Cu7Se4 in P-3m1 (spin polarisation off) was studied in r2SCAN+rVV10, where its volume per atom equals 17 Å^3/atom. Pd13Co2Zr5 in P4/m was studied in r²SCAN, where its bulk modulus K equals 182 GPa. Within r²SCAN, the (10-11) RuMnTc3V3 surface in R-3m is found to have a surface energy γ of 3.0 J/m². Within optB86b-vdW, Pb2Ba3Ra2Te4 in R-3m is found to have a volume per atom of 42 Å^3/atom. Pt5Sr3Ba in Cmc2_1 was studied in r²SCAN, where its formation energy equals -0.9 eV atom⁻¹. Cu3NbO4 in C2/c was studied in r²SCAN, where its formation energy equals -1.5 eV atom⁻¹. Within r2SCAN+rVV10, ZnHg2O3 in P2_1/c is found to have a mass density of 10.19 g cm⁻³, an energy above the lowest-energy combination of other phases of 82 meV per atom and an energy of cohesion of 2.72 eV atom⁻¹. VTi2TeSe4 in P-1 was studied in r2SCAN+rVV10 (remark: the magnetic order is undecided), where its largest site-resolved magnetic moment equals 2.20 Bohr magnetons, its μ_0M_s equals 0.19 T, its magnitude of the spin polarisation of the Fermi-level density of states equals 46 % and its energy advantage of parallel spin alignment over the best alternative arrangement equals 1 meV per magnetic atom. Within r2SCAN+rVV10, the (102) surface of In10SnS14 in Pm (remark: may be polar) is found to have a surface energy γ of 0.5 J/m². Within r2SCAN+rVV10, MoCrGaTe4 in R3m is found to have a formation energy of -0.3 eV atom⁻¹. In the lab, Si2Te3 (hexagonal, P-31c) shows a density of 4.5 g/cm³. Within rev-vdW-DF2, Si2Te3 in P6_122 is found to have a mass density of 4.50 g cm⁻³ and an energy above the lowest-energy combination of other phases of -13 meV per atom. Zn5Ta3Ba in P-6m2 was studied in r²SCAN, where its volume per atom equals 20 Å^3/atom. Within r²SCAN, Al4GaN5 in Pmmm is found to have a magnetic moment per atom of 0.0 μB per atom. CuYTeS in P3m1 (start: r²SCAN, carriers: both) was studied in G0W0 from r2SCAN, where its mh* (G0W0, heaviest direction) equals 0.94 m₀, its assured DOS mass md* for holes from G₀W₀ equals 0.36 m₀, its p-type Fermi surface complexity factor Nv*K* from G0W0 equals 1.1 and its assured hole complexity factor (G0W0) equals 1.1. Within r2SCAN+rVV10, CrRb2Te2 in Cmce is found to have a volume per atom of 35 Å^3/atom. Within r2SCAN+rVV10, Co2GeTe5 in P2/m is found to have a volume per atom of 23 Å^3/atom. Within r²SCAN, the (10-12) BiSc2Te surface in P-6m2 is found to have a surface energy γ of 0.8 J/m². Pt2MoTi in Pmmn was studied in r²SCAN, where its formation energy equals -0.6 eV atom⁻¹. Co3NiS4 in P-3m1 was studied in r2SCAN+rVV10, where its magnetic moment per atom equals 0.2 μB per atom. Within HSE, (CH3Cl)2(Cl2) in P21/c is found to have a calculated minimum vertical gap between the valence and conduction bands of 4.41 eV. Within r2SCAN+DMFT at 600 K with a fixed double counting, Au8Pd3 in C2/m is found to have a magnetic-ion PDOS normalized to the total DOS at the poorer DMFT gap edge (0 when the gap is absent or determined by a wide band) of 0.00 %. the (100) Cr4FeNaS8 surface in Cm was studied in r²SCAN (remark: may be polar), where its surface energy γ equals 0.5 J/m². FeSi3 in Fmmm was studied in r²SCAN, where its formation energy equals -0.1 eV atom⁻¹. Within r2SCAN+rVV10, Sn2TiAs4 in R-3m is found to have a mass density of 6.45 g cm⁻³, an energy above the lowest-energy combination of other phases of 235 meV per atom, an energy of cohesion of 3.57 eV atom⁻¹ and a N(EF) of 0.63 per eV per atom.